At the r²SCAN level, the vacancy–germanium complex (V$_{Y}$–Ge$_{Y}$) in cubic Y$_{2}$O$_{3}$ (Ia$\bar{3}$) (defect charge -2, sites: Y (6 × O at 2.28 Å) and Y (6 × O at 2.25–2.33 Å)) shows a Q_O (Bader, single atom at r = 1.5 Å from the defect centre) of -1.35 e, a Q_O (Bader, single atom at r = 1.6 Å from the defect centre) of -1.37 e, a Q_Y (Bader, single atom at r = 2.8 Å from the defect centre) of 2.20 e, a Q_O (Bader, single atom at r = 2.8 Å from the defect centre) of -1.42 e, a Q_O (Bader, single atom at r = 3.0 Å from the defect centre) of -1.43 e and a Q_Y (Bader, single atom at r = 3.1 Å from the defect centre) of 2.21 e. According to r2SCAN+rVV10, one adsorbed Cr atom on an Ta(100) substrate (remark: functionals disagree on its spin) has a shortest adatom–Ta bond length at the global-minimum site of 2.73 Å, a height above the topmost atom of the clean surface at the most stable adsorption site of 1.60 Å, a net Bader charge at the lowest-energy adsorption site of -0.21 e and an adatom local spin magnetic moment, magnitude, by Hirshfeld analysis at the energetically most favourable site of 3.59 Bohr magnetons. At the LAK on r2SCAN geometries level, an H atom (neighbours In at 1.75 Å (which has 4 O), In at 2.38 Å (5 O); nearest O at 2.66 and 2.88 Å) at an O vacancy holding two H (charge 0; as two H on metals; the missing O was bonded to 3 In; nearest metals In at 2.0 Å, In at 2.3 Å, In at 2.5 Å, Zn at 2.9 Å and In at 3.4 Å) in amorphous In-Zn-O with In:Zn = 5:1 (remark: such values missed their lab check, which had only other elements; a learned potential made the glass) shows a ²H QCC (C_Q) of 0.059 MHz and an asymmetry parameter η of the electric field gradient tensor of 0.24. According to GGA-PBEsol, cubic Ru1 Si1 (Pm$\bar{3}$m) (hydrostatic tensile loading) (remark: past the first instability in r2SCAN) has a hydrostatic stress σ$_{h}$ (tension positive) at 18% average linear strain of 41.1 GPa. According to r2SCAN+rVV10//rev-vdW-DF2, Al(CH$_{3}$)$_{2}$Cl adsorbed on Al-terminated Al$_{3}$Ta(110) precovered with 7.2 Br per nm² (1.4 nm² surface supercell) (remark: the same calculation in rev-vdW-DF2 missed its lab check on clean surfaces; the surface itself rearranges; the layer rearranges into a lower form than its reference; may include a further rebuilding of the surface) has an energy of adsorption (negative = exothermic) of -0.62 eV. According to PBEsol ΔSCF on r2SCAN+rVV10 geometries, an F atom (bonded to Si) of intact adsorbed SiF2 on clean (001)-oriented C54 TiSi$_{2}$ surface (surface concentration Γ = 0.64 nm⁻²) (remark: its lab check passed, but had no case like this; the thin slab distorts; the surface is metastable, as it has a lower form; a bond of the surface opens) has a binding energy of the F 1s photoemission line (zero at the Fermi level, calibrated using one measured line) of 685.95 eV. At the r2SCAN+rVV10 level, the reaction O-H* + HfCl4 → O-HfCl3* + HCl (first ligand exchange) on chlorinated α-Al$_{2}$O$_{3}$(0001) with surface densities of 5.1 nm⁻² terminal Cl and 5.1 nm⁻² bridging OH (1.37 nm² surface cell) shows a final length of the Hf-O bond formed in the reaction of 2.22 Å. At the HSE06 (relaxed in HSE06) level, N_O in a-InGaZnO$_{4}$ (cooling rate 270 K/ps) (on the O site with neighbors Ga (1.87 Å), Ga (1.92 Å), In (2.18 Å) and Zn (2.22 Å) in the pristine host) (remark: a learned potential made the glass; not checked against measurements, and a related check on crystals missed; one site in one model; may include the glass's own relaxation; includes a lasting rearrangement of the glass) shows an effective Hubbard correlation energy U of the defect of -0.39 eV. According to HSE, Ag on Zn's site next to Al on Zn's site in wurtzite ZnO (P63mc) (in its lowest form at each charge) (remark: not checked against measurements) has a lowest of the three principal elastic dipole components, charge +1, Fermi level pinned to the VBM (positive = lattice dilation) of 0.0 eV, an intermediate principal value of the elastic dipole tensor (positive = expansive) for charge state +1, Fermi level at the VBM of 4.0 eV and a largest eigenvalue of the defect force-dipole tensor at charge +1, with the Fermi level at the valence band edge (positive when the defect expands the lattice) of 7.2 eV. At the RPBE//rev-vdW-DF2 level, the reaction CoCp(CO)2* → Co(CO)2* + (Cp)* on Co/Si-terminated CoSi(100) precovered with 6.4 Cl per nm² (1.56 nm² surface supercell) (remark: the surface itself rearranges; the layer rearranges into a higher form than its reference, and a lower one may exist; any barrier to entering the layer is left out; DFT didn't follow the whole path) shows an apparent activation energy relative to the gas-phase reactant of 2.66 eV. According to G0W0@ωB97X-D3(BJ)//ωB97X-D3(BJ), gaseous GaBr3(OMe2) (name: tribromo(dimethyl ether)gallium) has an IE of occupied level 1, numbered from the top with degenerate levels merged of 10.3 eV. At the detailed balance with unit sticking on optB88-vdW//rev-vdW-DF2 level, AlH(CH$_{3}$)I adsorbed on η2-CuAl(001) terminated by Al and Cu (axes b < c < a) (remark: the same calculation in rev-vdW-DF2 missed its lab check on binding energies) shows a base-10 logarithm of the desorption rate constant in s⁻¹ at 200 °C of -5.4, a base-10 logarithm of the desorption rate constant in s⁻¹ at 300 °C of -1.4 and a base-10 logarithm of the desorption rate constant in s⁻¹ at 400 °C of 1.4. According to rev-vdW-DF2, CH$_{3}$CH$_{2}$O adsorbed on the (0001) surface of Ru precovered with 1.9 chd per nm² (1.59 nm² cell, chd: 1,3-cyclohexadiene) has a d(O_ads–Ru_surf), shortest of 2.18 Å, a maximum C–H bond distance in the adsorbate of 1.11 Å, a C–C bond length in the adsorbate of 1.52 Å and an internal C-O bond length of the adsorbate of 1.43 Å. At the ωB97M-V/SMD//B3LYP-D4 level, Si–O bond scission in aqueous Si(OH)F$_{2}$-OSi(OH)$_{3}$, a molecular model of SiO$_{2}$, by H2O with the aid of NH$_{3}$ (3 additional explicit H₂O, etchant at 1 mol L⁻¹, associative reaction path) (remark: this method missed its lab check) shows a ΔG‡ component at 25 °C from the electronic energy in vacuum of 58.9 kJ mol⁻¹, an implicit solvation contribution to the free energy barrier at 25 °C of 7.0 kJ mol⁻¹, a ZPE part of the Gibbs barrier (25 °C) of -7.3 kJ mol⁻¹, a thermal enthalpy correction to ΔG‡ (excluding ZPE) at 25 °C of -0.2 kJ mol⁻¹ and a −TΔS contribution to ΔG‡ at 25 °C of -1.7 kJ mol⁻¹. At the HSE06 on r2SCAN geometries level, an O atom (bonded to 4 Zn; 3.02 Å from the defect) at an O vacancy holding one H (charge -1; as H on metal; the missing O was bonded to 5 Zn; nearest metals Zn at 2.0 Å, Zn at 2.0 Å, Zn at 2.2 Å, Zn at 2.4 Å and Zn at 2.5 Å) in amorphous Ga-Zn-O with Ga:Zn = 1:5 (remark: such values missed their lab check; a learned potential made the glass; it may ionize in a larger cell; metals trap two of the electrons, and in HSE06 such forms are almost never as stable as charge +1) shows an oxygen-17 quadrupolar coupling C_Q of -0.65 MHz. At the HSE level, the magnesium–germanium complex (Mg$_{Zr}$–Ge$_{Zr}$) in monoclinic ZrO$_{2}$ (P2$_{1}$/c) (charge -1, spin 1/2, about C1 symmetry, nucleus: Mg with 6 O at 2.07 to 2.32 Å, part of the defect, 2.91 Å from the atom with the most spin) (remark: this charge is never the stable one; the isotropic part lacks core polarization) shows a ²⁵Mg HFC principal component A$_{ii}$ (smallest in magnitude) of -0.11 MHz, a ²⁵Mg A-tensor eigenvalue ranked second by absolute value of 0.38 MHz and a principal value of A(²⁵Mg) with the greatest magnitude of 0.39 MHz. According to r2SCAN+rVV10, SiMe3(NMe2) adsorbed on bare rutile GeO2(110) (coverage 0.93 per nm², intact) (remark: not checked against measurements; depends on the slab's thickness; at best metastable, as a reacted form is lower in r2SCAN+rVV10) has an adsorption energy, defined as E(adsorbate/surface) − E(surface) − E(free adsorbate) of -1.31 eV. At the transition-state theory with Eckart tunneling on ωB97M-V//ωB97X-D3(BJ) level, the gas-phase formation of WH$_{3}$(O)F and BH$_{2}$F from WH$_{2}$(O)F$_{2}$ and BH$_{3}$ via ligand exchange (remark: not checked against measurements; in ωB97M-V at 300 °C it's limited by collisions, so only an upper bound; overstated, as the saddle lies below the reactants) shows a log10 k at 100 °C (high-pressure limit, k in cm³ molecule⁻¹ s⁻¹) of -9.2, a log10 k at 200 °C (high-pressure limit, k in cm³ molecule⁻¹ s⁻¹) of -9.2, a log10 k at 300 °C (high-pressure limit, k in cm³ molecule⁻¹ s⁻¹) of -9.1 and a log10 k at 400 °C (high-pressure limit, k in cm³ molecule⁻¹ s⁻¹) of -9.1. According to r2SCAN ΔSCF on r2SCAN+rVV10 geometries, a Si atom (in SiH3; bonded to 3 H, and to O and 2 Cu of the surface) of reacted Si2H6 (split into SiH3 (on Cu and O) and SiH3 (on Cu)) on bare, unpassivated (111) Cu$_{2}$O (surface concentration Γ = 0.81 nm⁻²) (remark: its lab check passed, but had no case like this; another termination may be more stable; the surface is metastable, as it has a lower form; includes a rearrangement of the slab; other products may be lower) has a Si 2p3/2 binding energy (referenced to the vacuum level of the adsorbate-free surface, calibrated to one measured line) of 106.66 eV. According to transition-state theory on PBEsol, a single adsorbed Al atom on Al(111) surface-alloyed with Mn to 25% of the top layer (remark: not checked against measurements; the adatom is metastable, as it's lower once it enters or rearranges the surface; the adatom is partly embedded, or the surface buckles under it; the added element's arrangement is assumed; the prefactor is assumed, and may be tenfold off; only a scale, as the barrier is under 3 kT) has an exchange rate per path with a surface atom at 250 °C of 1.3e+12 s⁻¹ and an exchange rate per path with a surface atom at 400 °C of 2e+12 s⁻¹. According to rev-vdW-DF2, the H/Mo(111) penetration TS (adsorbed hydrogen at 15.5 atoms per nm² (8 per cell), only the most loosely bound atom going subsurface, between its most favorable sites on the surface and at most 2.15 Å below it) (remark: rough, as the saddle is mainly a motion of other atoms) has a lower frequency of the two H modes orthogonal to the reaction coordinate in a rigid host of 1421 1/cm and an upper transverse-mode frequency of hydrogen in the rigid-lattice approximation of 1755 1/cm. At the HISS level, the O-decorated V_N near the interface between Si$_{3}$N$_{4}$ and the polar GaN surfaces (1.5 Å inside the a-Si$_{3}$N$_{4}$ layer, measured from interface 1 with the Ga-face (0001) of GaN) (remark: one site in one model; the defect moves or rebonds away from this site; the same calculation in HSE06 missed its lab check) shows an E$_{t}$ − E$_{v}$ (+1/-1), GaN of 3.12 eV. At the rev-vdW-DF2 level, the reaction Ni(CH2CHCH2)(Cp)* → Ni(CH2CCH2)(Cp)* + H* on Si-terminated NiSi2(111) precovered with 15.6 Ni per nm² (1.15 nm² surface supercell) (remark: this method missed its lab check on clean surfaces' barriers) shows an activation energy from the adsorbed reactant of 1.14 eV and an apparent activation energy relative to the gas-phase reactant of -1.33 eV. At the HSE level, P on N's site next to a vacancy of N in wurtzite GaN (P63mc) (net spin 0 μB at charge +1 and 1 μB at charge 0, in a metastable form at charge +1) (remark: such values missed their lab check) shows an emission linewidth at 0 K for hole capture by the 0 charge state of 0.39 eV. According to LC-ωPBE-D3(BJ)/SMD//B3LYP-D4, Si–N scission by OH⁻(aq) at SiF$_{2}$-NH in cyclo-SiF$_{2}$NH(SiH$_{2}$NH)$_{3}$ (Si3N4 cluster model) (3 additional explicit H₂O, etchant at 1 mol L⁻¹, associative reaction path) (remark: this method missed its lab check) has a ΔG$_{PC}$ relative to isolated reactants (T = 25 °C) of -61.6 kJ mol⁻¹. According to TASK, interstitial H near the interface of pseudomorphic Si on Si0.75Ge0.25(001) (4.1 Å into the Si$_{0.75}$Ge$_{0.25}$ from interface 1, 2 Si neighbours at charge +1, 1 Si at charge -1) (remark: one site in one model; the same calculation in HSE06 missed its lab check) has an effective correlation energy U for defect charge q = 0 of -0.29 eV. At the r2SCAN+rVV10 level, the etch step *CoCl + *Cl → CoCl2(g) (the Co is an adatom, and takes Cl from the terrace) on Co(0001) with a terrace Cl density of 4.8 per nm² (surface unit cell of 0.84 nm²) (remark: not checked against measurements; a lower path may exist; the saddle may be that of another motion) shows an energy barrier of 0.26 eV and a reverse barrier height referenced to the adsorbed products of 0.23 eV. At the r2SCAN+rVV10 level, the reaction Cr(CH3)* + F* + Al(CH3)3(g) → Cr(CH3)2* + AlF(CH3)2(g) at a top Cr atom (originally bonded to 5 F) on five-coordinate site of CrF$_{3}$(01$\bar{1}$2) (surface unit cell of 1.27 nm²) (remark: not checked against measurements; a state may be metastable) shows a reaction energy of ligand uptake of 0.12 eV. According to rev-vdW-DF2, an ordered monolayer of the amine C10H6F17N (R-NH2 → RNH2*, R = 1H,1H,2H,2H-perfluorodecyl) on bare Ti(0001) (2.25 molecules per nm², 1 per cell) (remark: this kind of calculation missed its lab check; r2SCAN+rVV10's magnetism here may be an artefact; such changes were mostly too negative; without spin, though the layer may be magnetic) has a work function change upon coating of -1.04 eV. At the optB88-vdW//rev-vdW-DF2 level, CH$_{3}$CH(CH$_{2}$)CH$_{3}$* → CH$_{3}$C(CH$_{2}$)CH$_{3}$* + H* on the Al-terminated D0₂₃ ZrAl$_{3}$(110) surface (remark: not checked against measurements) shows a surface reaction energy ΔE, each adsorbate in its own cell of 0.10 eV. According to r2SCAN+rVV10, tantalum in an interstitial position in orthorhombic Sb$_{2}$Se$_{3}$ (Pnma) (remark: the guest may have taken a host atom's site; this charge state isn't settled) has a Bader charge on Ta for defect charge state q = +2 of 1.67 e. According to r²SCAN, nitrogen interstitial migration in anatase (TiO$_{2}$) (path: the lowest for long-range travel within one plane, charge -1) (remark: it may have changed its form; not checked against measurements) has a hopping barrier for (001) biaxial strain of +2% of 1.995 eV.